First-principles data

According to r2SCAN, an O atom (bonded to 1 In, 1 Ga and 1 Zn; 2.74 Å from the defect) at an O vacancy holding one H (charge +1; as H on metal; the missing O was bonded to 2 In and 2 Zn; nearest metals In at 1.9 Å, In at 2.4 Å, Zn at 2.8 Å, Zn at 2.8 Å and Zn at 3.0 Å) in InGaZnO4 quenched into the amorphous state at 270 K ps⁻¹ (remark: not checked against measurements; a learned potential made the glass; without the cell's charged background, about 0.2 eV higher per unit of positive charge; with the core hole its sign may differ) has an initial-state O 1s core-level shift (CLS) from the mean O binding energy in the defect-free film of 0.28 eV and an O 1s binding energy shift without final-state effects, relative to the same atom in the absence of the defect of 0.22 eV.